r²SCAN gives interstitial N at the metastable form of the coincidence interface of IrAl(110) with O-terminated α-quartz SiO2(0001) (most favourable interstitial site, a single solute atom per 1.27 nm², 10:6 in-plane cell ratio, misoriented by 0°, SiO₂ strained 1.4%/-0.6%) (remark: not checked against measurements; an idealized interface, with no sites tried inside the SiO2; the partner has distorted; the clean interface may be only metastable; the host has moments that may be an artifact) an E_segr vs interstitial solute in bulk IrAl (<0 = bound) of -3.74 eV.

r²SCAN predicts that the Σ3 (111)[11̄0] symmetric tilt grain boundary in CsCl-type IrAl with interstitial H (most stable interstitial site, solute coverage of 1 atom per 0.62 nm²) (remark: not checked against measurements) has an E_segr vs interstitial solute in bulk IrAl (<0 = bound) of -1.62 eV.

r²SCAN gives interstitial H at the IrAl(110)/Ta-terminated WC-type TaN(0001) interface (most favourable interstitial site, a single solute atom per 1.14 nm², 9:16 in-plane cell ratio, misoriented by 5.9°, TaN strained -0.4%/-4.2%) (remark: not checked against measurements; an idealized interface, with no sites tried inside the TaN) an E_segr vs interstitial solute in bulk IrAl (<0 = bound) of -1.64 eV.